At the r2SCAN+rVV10 level, C20H18N4NiO6 (P-1, #2) shows a stiffness matrix element C44 of 11.5 GPa, a stiffness matrix element C55 of 10.3 GPa, a stiffness matrix element C66 of 17.7 GPa, a stiffness matrix element C14 of 0.7 GPa, a stiffness matrix element C15 of 5.6 GPa and a stiffness matrix element C16 of 2.7 GPa. According to r2SCAN meta-GGA, InBS2 (R-3m) has a stiffness matrix element C11 of 53.9 GPa, a stiffness matrix element C12 of 10.1 GPa, a stiffness matrix element C13 of 5.8 GPa, a stiffness matrix element C33 of 32.7 GPa, a stiffness matrix element C44 of 4.5 GPa and a stiffness matrix element C14 of -2.8 GPa. At the r2SCAN meta-GGA level, Zr2Se2S (C2/m) shows a stiffness matrix element C46 of 18.7 GPa. At the r2SCAN+rVV10 level, SmBi (Fm-3m) shows a stiffness matrix element C11 of 149 GPa, a stiffness matrix element C12 of 14.7 GPa and a stiffness matrix element C44 of 23.0 GPa. According to r2SCAN+rVV10, SrLa2GeN (P4/mmm) has a stiffness matrix element C11 of 154 GPa, a stiffness matrix element C12 of 39.7 GPa, a stiffness matrix element C13 of 29.4 GPa, a stiffness matrix element C33 of 126 GPa, a stiffness matrix element C44 of 37.2 GPa and a stiffness matrix element C66 of 38.9 GPa. According to r2SCAN meta-GGA, VAl2 (I4_1/amd, #141) has a stiffness matrix element C11 of 231 GPa, a stiffness matrix element C12 of 93.8 GPa, a stiffness matrix element C13 of 85.4 GPa, a stiffness matrix element C33 of 226 GPa, a stiffness matrix element C44 of 98.5 GPa and a stiffness matrix element C66 of 122 GPa. According to r2SCAN meta-GGA, double perovskite Ca2InSbO6 has a stiffness matrix element C44 of 91.6 GPa, a stiffness matrix element C55 of 73.3 GPa, a stiffness matrix element C66 of 78.2 GPa, a stiffness matrix element C15 of 0.4 GPa, a stiffness matrix element C25 of -5.8 GPa and a stiffness matrix element C35 of 9.2 GPa. According to r2SCAN+rVV10, K3SiS3 (C2/m) has a stiffness matrix element C44 of 20.1 GPa, a stiffness matrix element C55 of 19.7 GPa, a stiffness matrix element C66 of 11.1 GPa, a stiffness matrix element C15 of 5.9 GPa, a stiffness matrix element C25 of 0.2 GPa and a stiffness matrix element C35 of 4.9 GPa. According to r2SCAN+U, Ba2LaMoO6 (C2/m, #12) has a stiffness matrix element C44 of 29.0 GPa, a stiffness matrix element C55 of 67.0 GPa, a stiffness matrix element C66 of 28.1 GPa, a stiffness matrix element C15 of 15.8 GPa, a stiffness matrix element C25 of -18.7 GPa and a stiffness matrix element C35 of -16.7 GPa. According to r2SCAN meta-GGA, Ir4Ge5 (P2_1/m, #11) has a stiffness matrix element C11 of 259 GPa, a stiffness matrix element C12 of 139 GPa, a stiffness matrix element C13 of 122 GPa, a stiffness matrix element C22 of 278 GPa, a stiffness matrix element C23 of 128 GPa and a stiffness matrix element C33 of 344 GPa. At the r2SCAN meta-GGA level, AgPt2Se4 (Fd-3m, #227) shows a stiffness matrix element C11 of 91.9 GPa, a stiffness matrix element C12 of 76.7 GPa and a stiffness matrix element C44 of 25.4 GPa. At the r2SCAN meta-GGA level, Ta2Nb4W (P-1, #2) shows a stiffness matrix element C44 of 44.6 GPa, a stiffness matrix element C55 of 59.2 GPa, a stiffness matrix element C66 of 55.3 GPa, a stiffness matrix element C14 of -3.2 GPa, a stiffness matrix element C15 of -1.2 GPa and a stiffness matrix element C16 of -0.5 GPa. According to r2SCAN+U, Y5Co2O12 (P1, #1) has a stiffness matrix element C44 of 78.4 GPa, a stiffness matrix element C55 of 64.1 GPa, a stiffness matrix element C66 of 78.5 GPa, a stiffness matrix element C14 of 3.2 GPa, a stiffness matrix element C15 of 0.3 GPa and a stiffness matrix element C16 of -0.1 GPa. At the r2SCAN+rVV10 level, C10H15N5O4 (P2_1, #4) shows a stiffness matrix element C44 of 15.1 GPa, a stiffness matrix element C55 of 14.3 GPa, a stiffness matrix element C66 of 7.3 GPa, a stiffness matrix element C15 of -5.4 GPa, a stiffness matrix element C25 of -4.7 GPa and a stiffness matrix element C35 of -12.3 GPa. According to r2SCAN+rVV10, C7H13EuN2O12 (P-1) has a stiffness matrix element C11 of 68.1 GPa, a stiffness matrix element C12 of 25.7 GPa, a stiffness matrix element C13 of 12.4 GPa, a stiffness matrix element C22 of 92.8 GPa, a stiffness matrix element C23 of 22.9 GPa and a stiffness matrix element C33 of 52.6 GPa. According to r2SCAN meta-GGA, Y3Cu4Ge2Si2 (Immm, #71) has a stiffness matrix element C11 of 213 GPa, a stiffness matrix element C12 of 71.2 GPa, a stiffness matrix element C13 of 54.0 GPa, a stiffness matrix element C22 of 193 GPa, a stiffness matrix element C23 of 50.7 GPa and a stiffness matrix element C33 of 224 GPa.